First-principles data

| Compound | System | Method | Remark | Result |
|---|---|---|---|---|
| amorphous In-Ga-Zn-O (In:Ga:Zn = 1:4:1) | O atom (neighbours Ga at 1.90 Å (which has 4 O), Zn at 1.99 Å (5 O), Ga at 2.00 Å (3 O); 2.53 Å from the defect) at an O vacancy (charge 0; the missing O was bonded to 3 Ga; nearest metals Ga at 2.2 Å, Ga at 2.3 Å, Ga at 2.3 Å, Zn at 2.8 Å and Ga at 3.1 Å) | HSE06 ΔSCF on r2SCAN geometries | not checked against measurements; a learned potential made the glass; includes a lasting rearrangement of the glass | ΔE<sub>B</sub>(O 1s) with respect to the pristine-film O average -0.66 eV |
| amorphous gallium zinc oxide with an atomic Ga:Zn ratio of 1:2 | O atom (neighbours Zn at 1.91 Å (which has 4 O), Zn at 1.92 Å (4 O), Zn at 1.99 Å (4 O), Zn at 2.05 Å (4 O); 3.51 Å from the defect) at an O vacancy holding one H (charge +1; as H on metal; the missing O was bonded to 1 Ga and 3 Zn; nearest metals Ga at 1.8 Å, Zn at 2.0 Å, Zn at 2.3 Å, Zn at 3.1 Å and Ga at 3.4 Å) | LAK ΔSCF on r2SCAN geometries | not checked against measurements; a learned potential made the glass; includes a lasting rearrangement of the glass; without the cell's charged background, about 0.2 eV higher per unit of positive charge | ΔE<sub>B</sub>(O 1s) with respect to the pristine-film O average -0.02 eV |
| m-zirconium dioxide | pair made of tantalum incorporated on the zirconium sublattice and a vacancy on the zirconium sublattice, charge -3, atom: O with 1 Ta at 1.89 Å and 1 Zr at 2.00 Å, 1.9 Å from the defect | PBEsol ΔSCF on r2SCAN geometries | such values missed their lab check | O 1s core-level shift relative to the same site in the perfect crystal -0.72 eV; O 1s core-level binding energy shift relative to the average over O sites in the perfect crystal -0.94 eV |
| amorphous gallium zinc oxide with an atomic Ga:Zn ratio of 2:1 | O atom (of a hydroxyl; neighbours Ga at 1.93 Å (which has 4 O), Ga at 2.15 Å (6 O); H at 0.966 Å; 0.97 Å from the defect) at interstitial H (charge -1; as a hydroxyl; nearest metals Ga at 2.5 Å, Ga at 2.7 Å, Ga at 3.1 Å, Ga at 3.3 Å and Ga at 3.3 Å) | r2SCAN ΔSCF | a learned potential made the glass; metals trap two of the electrons; includes a lasting rearrangement of the glass; without the cell's charged background, about 0.2 eV higher per unit of positive charge | ΔE<sub>B</sub>(O 1s) with respect to the pristine-film O average 0.89 eV |
| (2×1)-reconstructed Si(100) surface with each dimer atom capped by one Br | O atom (in Cl2MoO2; bonded to Mo) of reacted MoO2Cl2 (turned into BrCl2MoO2 (with Br from the slab, on Si)), surface concentration Γ = 0.85 nm⁻² | PBEsol ΔSCF on r2SCAN+rVV10 geometries | not checked against measurements; other products may be lower; less sure, as electrons probably drifted into a level that the hole pulls down | O 1s core-level shift (CLS) from the line of O bound to Mo in gas-phase MoO<sub>2</sub>Cl<sub>2</sub> -1.99 eV |
| bare W(110) | O atom (bonded to C, and to 2 W of the surface) of intact adsorbed butanal, coverage 0.88 per nm² | PBEsol ΔSCF on r2SCAN+rVV10 geometries | not checked against measurements | core-level O 1s binding-energy shift (relative to O bonded to C in gaseous butanal, after adding the adsorbate-free surface's work function) -1.70 eV |
| amorphous HfO2 on amorphous InGaZnO4 | O atom (bonded to 3 Hf at 2.00 to 2.28 Å; 2.4 Å from the defect's centre; 4.5 Å into the amorphous HfO2 from the interface) at an O vacancy (charge +2; 3.7 Å into the amorphous HfO2 from the interface) in a stack | PBEsol ΔSCF on HSE06 geometries | atoms' shifts narrowly missed their lab check; one small model of the interface; includes a wider rearrangement of the stack | O 1s core-level shift with respect to the mean binding energy in the interior of a-HfO<sub>2</sub> without the defect 0.75 eV; initial-state part of ΔE<sub>B</sub>(O 1s) w.r.t. the mean E<sub>B</sub> of interior sites in amorphous HfO<sub>2</sub> with the defect absent 0.78 eV; final-state shift ΔE<sub>FS</sub>(O 1s) vs. the mean line inside a-HfO<sub>2</sub> without the defect -0.03 eV |
| Y<sub>2</sub>O<sub>3</sub>(111) (bixbyite, clean surface) | O atom (in C5HF6O2; bonded to C, and to Y of the surface) of reacted hexafluoroacetylacetone (enol) (split into C5HF6O2 (on Y) and H (on O)), surface concentration Γ = 0.52 nm⁻² | HSE06 ΔSCF on r2SCAN+rVV10 geometries | not checked against measurements; other products may be lower; less sure, as electrons probably drifted into a level that the hole pulls down | O 1s chemical shift relative to O bonded to C in gas-phase Hhfac -1.54 eV |
| amorphous HfO<sub>2</sub> capacitor with Ti<sub>3</sub>AlC(001) electrodes | O atom (bonded to 3 Hf at 2.03 to 2.29 Å; 3.3 Å from the defect's centre; 4.4 Å into the amorphous HfO2 from the electrode's outer plane) at interstitial O (1.8 Å into the amorphous HfO2 from the electrode's outer plane) in a stack | LAK ΔSCF on r2SCAN geometries | atoms' shifts narrowly missed their lab check; one small model of the interface; the stack's own moments are left out | O 1s chemical shift relative to the same atom in the absence of the defect 0.37 eV |
| amorphous Al<sub>2</sub>O<sub>3</sub> film on amorphous InGaZnO<sub>4</sub> | O atom (bonded to 3 Al at 1.81 to 1.88 Å; 0.6 Å into the amorphous Al2O3 from the interface) in a stack | PBEsol ΔSCF on HSE06 geometries | atoms' shifts narrowly missed their lab check; one small model of the interface | ΔE<sub>B</sub>(O 1s) referenced to the average line position inside the a-Al<sub>2</sub>O<sub>3</sub> layer -0.30 eV; initial-state component of the oxygen 1s chemical shift from the mean peak position inside the amorphous Al<sub>2</sub>O<sub>3</sub> -0.01 eV; final-state contribution to the O 1s core-level shift relative to the mean line inside the amorphous Al<sub>2</sub>O<sub>3</sub> -0.29 eV |
| clean diamond(100) in the symmetric-dimer (2×1) structure | O atom (in OH; bonded to H, and to C of the surface) of reacted H2O (split into OH (on C) and H (on C)), surface concentration Γ = 0.99 nm⁻² | r2SCAN ΔSCF on r2SCAN+rVV10 geometries | not checked against measurements; other products may be lower | ΔBE(O 1s) vs. gas-phase H<sub>2</sub>O (reference O bonded to 2 H) -1.77 eV; O 1s initial-state shift vs. O bound to 2 H in H<sub>2</sub>O(g) 1.16 eV; O 1s core-level shift minus its initial-state part, relative to O bonded to 2 H in gas-phase H<sub>2</sub>O -2.93 eV |
| SiO<sub>2</sub>/Si(001) interface | O atom (bonded to 1 Si at 1.60 Å and 1 Al at 1.67 Å with an angle of 140°; bonded to the added Al; 3.7 Å into the amorphous SiO2 from the interface) at a Si dangling bond (backed by three O) with Al in place of the Si (charge 0; 3.2 Å into the amorphous SiO2 from the interface) in a stack | r2SCAN ΔSCF on HSE06 geometries | atoms' shifts narrowly missed their lab check; one small model of the interface | O 1s chemical shift relative to the same atom in the absence of the defect -0.36 eV |